Calculations on the Mo(Si) defect in 3C-silicon carbide [F-43m, No. 216] (charge state 0, 2 unpaired spins) with HSE06 (partly with r2SCAN force constants) + T-matrix (remark: not checked against measurements; leaves out scattering by the defect's spin or reorientation; from a small supercell, whose images affect the defect strongly) yield a lowest phonon scattering resonance frequency (sharp or broad) from phase-shift analysis of 4.4 THz.